[r²SCAN+rVV10] film of AlN(11-20) [P63mc] on Rh2O3(100) [Pbcn]: work of separation = 3.74 J/m², shortest distance across = 1.85 Å, interface dipole = -0.0919 eV